Computed values

SrCo(CO3)2 [P-1] was studied in r2SCAN+U, where its m*_DOS (electrons) equals 20 m_0, its effective density of states at the conduction band edge at 300 K equals 2.2e+21 cm^-3, its energy distance to the next-lowest conduction band with the same spin orientation equals 0.75 eV, its valence-band hole effective mass equals 4.0 m_0, its m_dh* equals 4.2 m_0 and its effective valence band density of states (300 K) equals 2.2e+20 cm^-3.

K3Cu3P2 [R-3m] was studied in HSE06, where its calculated minimum direct band gap equals 2.08 eV and its calculated electronic band gap E_g with SOC included equals 2.07 eV.